Simulation summary

Formula, Case, Method, "Binding energy of the complex for p-type limit, EF = Ev (positive if bound) [eV]", Binding energy of the complex for EF = Ev + Eg/2 (positive if bound) [eV], "Binding energy of the complex for n-type limit, EF = Ec (positive if bound) [eV]", Binding energy of the complex for neutral defects (positive if bound) [eV]
aluminum arsenide (AlAs), C_{As}–Si_{Al} complex, HSE06 hybrid DFT, 0.34, 0.34, 0.34, 2.44